AgNb13O33 (No. 5)
functional: r²SCAN shifted to the HSE06 gap
direct optical absorption onset E_onset at 1 μm⁻¹: 3.36 eV
computed energy difference ΔE (absorption onset minus band gap): 0.24 eV
direct optical absorption onset E_onset at 10 μm⁻¹: 4.58 eV
direct absorption coefficient at 589 nm: 0.00 per μm
maximum theoretical PV efficiency for a 0.5-micrometer-thick absorber (direct absorption only): 1.2 %

C8H16CuN4O2 (No. 2)
functional: r²SCAN+rVV10 shifted to the HSE06 gap
refractive index n (λ → ∞): 1.63
high-frequency dielectric constant: 2.66
real part of the complex refractive index at 589 nm: 1.65
long-wavelength birefringence: 0.241
birefringence (λ = 589 nm): 0.265
Abbe number Vd: 38

GdMo2SbO9 (No. 15)
functional: DFT-r2SCAN
number of 5s electrons per antimony atom in filled states: 1.5
occupied Sb 5s band centre relative to the VBM: -5.62 eV
number of 5p electrons per antimony atom in filled states: 1.5
occupied Sb 5p band centre relative to the VBM: -3.11 eV
number of 2p electrons per oxygen atom in filled states: 4.8
occupied O 2p band centre relative to the VBM: -2.59 eV

Y2Pt4InGa3 (No. 115)
functional: DFT-r2SCAN
imaginary part of the interband dielectric function at 0.5 eV: 74
imaginary part of the interband dielectric function at 0.75 eV: 55
imaginary part of the interband dielectric function at 1 eV: 35
imaginary part of the interband dielectric function at 1.25 eV: 26
imaginary part of the interband dielectric function at 1.5 eV: 24
imaginary part of the interband dielectric function at 2 eV: 10

NiVSbO6 (No. 163)
functional: r²SCAN+U
shear modulus: 72.7 GPa
Young's modulus (Y): 189 GPa
Poisson's ratio: 0.30
ρ: 5.67 g/cc
bulk modulus −V(∂P/∂V): 145 GPa
universal anisotropy index A^U: 0.38

MoPd5Ag2 (I4/mmm)
functional: DFT-r2SCAN
remark: metallic, and in good metals electrons carry most of the heat
Pugh ratio (K/G): 2.60
longitudinal sound velocity: 4.72 km s⁻¹
shear-wave speed cs: 2.38 km s⁻¹
average sound speed v_avg: 2.67 km s⁻¹
TD: 319 K
κL,min: 0.85 W/m-K

Ta6CrFe5 (No. 65)
functional: DFT-r2SCAN
average Ta Bader charge: 0.76 e
average Cr Bader charge: -0.35 e
average Fe Bader charge: -0.85 e

Co2O(PO4) (No. 15)
functional: DFT-HSE06
maximum magnitude of the atomic-sphere moment μ(Co): 3.03 μB

V4MnRu5 (No. 123)
functional: DFT-r2SCAN
magnetic moment at the Mn site: 3.87 μB

K3Mn2Br5Cl2 (No. 139)
functional: r²SCAN+U+rVV10
me*: 0.48 m_e

WFe2P12 (No. 60)
functional: DFT-r2SCAN
principal EFG component Vzz at the W site: -11.3 ×10²¹ V/m²
EFG asymmetry (W): 0.79
principal EFG component Vzz at the Fe site: 2.89 ×10²¹ V/m²
EFG asymmetry (Fe): 0.13

Ca3Er2UN6 (No. 12)
functional: DFT-HSE06
remark: 4f levels left out
computed minimum direct energy gap: 2.83 eV
computed Eg^SOC: 2.57 eV
computed lowest direct energy gap with spin–orbit effects: 2.61 eV